Q: What does r2SCAN give for a S$_{\mathrm{N}}$ center in beta-silicon nitride (N(2c) site on the C$_{3}$ axis, defect charge +1)?
A: The on-site force constant of S (softest direction) is 6.6 eV/Å², the on-site force constant of S (intermediate direction) is 29.8 eV/Å² and the on-site force constant of S (stiffest direction) is 29.8 eV/Å².

Q: What does PBE0-D3(BJ)//ωB97X-D3(BJ) give for the gas-phase ion-pair formation e⁻ + FeCp(NH2) → FeCp⁺ + NH2⁻ + e⁻ (remark: not checked against measurements)?
A: The thermochemical threshold energy at 0 K is 9.61 eV.